r2SCAN run on niobium cobalt aluminum antimonide (Nb2Co2AlSb) (I-42d) (remark: signs depend on the cell's orientation) finished: piezoelectric matrix element d14 (strain-charge form) = 11.4 pC/N, piezoelectric matrix element d36 (strain-charge form) = 11.0 pC/N
r²SCAN+U run on CrVO4-type TiPO4, T = 600 K finished: phonon frequency below which 50% of the heat is carried = 105 1/cm, phonon frequency below which 90% of the heat is carried = 260 1/cm